Simulation summary

Hf1 Nb1 Rh6 in P4/mmm by r²SCAN+rVV10 => density of states within about 0.4 eV of the Fermi energy 0.691 states/eV per atom
Sr8RhAu2 in C2/m, Ag substituting for Au, 1 in 6 by DFT-r2SCAN => lattice parameter along the a axis 13.45 Å, b lattice parameter 9.685 Å, lattice constant c 7.363 Å, doped-site bond distance d<sub>avg</sub>, averaged over the 7 nearest neighbours 3.310 Å, volume change per atom 0.554 %